* chalcopyrite copper aluminium ditelluride: r2SCAN+rVV10 volume 27.1 Å³/atom
* Ruddlesden–Popper Cs2SnI2Cl2(100) surface (I4/mmm, tetragonal): vdW-DF-cx surface energy 0.21 J/m2